Within HSE06 on r2SCAN geometries, an O atom (bonded to 2 Ga and 1 Zn; 3.29 Å from the defect) at an O vacancy holding one H (charge +1; as H on metal; the missing O was bonded to 3 In and 1 Ga; nearest metals In at 2.3 Å, In at 2.4 Å, Ga at 2.4 Å, In at 2.5 Å and Ga at 2.8 Å) in amorphous In-Ga-Zn-O (In:Ga:Zn = 2:3:1) (remark: such values missed their lab check; a learned potential made the glass) is found to have a ¹⁷O quadrupole coupling C_Q (eQV_zz/h) of 5.79 MHz. Within HSE06 on r2SCAN geometries, an O atom (bonded to 2 In and 2 Ga; 2.71 Å from the defect) at interstitial H (charge +1; as a hydroxyl; nearest metals Ga at 2.4 Å, Ga at 2.4 Å, Ga at 3.0 Å, Ga at 3.1 Å and In at 3.4 Å) in amorphous In-Ga mixed oxide with a molar In-to-Ga ratio of 1:2 (remark: such values missed their lab check; a learned potential made the glass) is found to have a ¹⁷O quadrupole coupling C_Q (eQV_zz/h) of -2.13 MHz.